DFT results

CaSc3 (P-6m2)
functional: PET-OMAD-S (machine-learned potential)
heat of formation: 0.11 eV/atom